DFT results

- SrPbRu2O6 (space group I-42m), +1% biaxial strain in the (110) plane: PBEsol lattice constant a 5.503 Å, lattice constant c 8.013 Å, density 8.118 g/cm³, mean distance to the nearest neighbour 2.093 Å, shortest distance from O to its first shell of neighbours 1.968 Å, longest distance from O to its first shell of neighbours 2.004 Å
- Pt1 Sb4 (space group Ccce): r2SCAN density 8.883 g/cm³, mean distance to the nearest neighbour 2.785 Å, lattice constant a 6.349 Å, lattice constant b 12.37 Å, lattice constant c 6.497 Å, mean distance from the Sb site to its 4 nearest neighbours 2.992 Å